Calculated properties

With HSE06 on r2SCAN geometries, we obtain for an O atom (bonded to 2 Ga and 2 Zn at 1.87 to 2.13 Å) in amorphous InGaZnO4 (cooled at 3 K/ps) (defect-free, quenched sample 2) (remark: such values missed their lab check; a learned potential made the glass) a ¹⁷O quadrupole coupling constant (C_Q) of -3.11 MHz.